First-principles data

tavorite LiFe(SO4)F (P-1) by r2SCAN+U => one-dimensional r.m.s. amplitude of vibration of lithium atoms at 298 K 0.143 Å, one-dimensional r.m.s. amplitude of vibration of iron atoms at 298 K 0.100 Å, one-dimensional r.m.s. amplitude of vibration of sulfur atoms at 298 K 0.096 Å, one-dimensional r.m.s. amplitude of vibration of oxygen atoms at 298 K 0.125 Å, one-dimensional r.m.s. amplitude of vibration of fluorine atoms at 298 K 0.118 Å